DFT results

(001) silicon with HfO2 over an interlayer of SiO2, Hf atom (bonded to 5 O at 1.88 to 2.24 Å; 3.8 Å from the defect's centre; 0.4 Å into the amorphous SiO2 from the SiO2/HfO2 interface nearest the channel's upper face) at an O vacancy (charge +2; 0.9 Å into the amorphous SiO2 from the SiO2/HfO2 interface nearest the channel's upper face) in a stack by DFT-HSE06 (remark: one small model of the interface; includes a wider rearrangement of the stack; atoms move off their sites; a lower structure may be missing) => hafnium partial atomic charge (IAO scheme, ground state) 1.62 e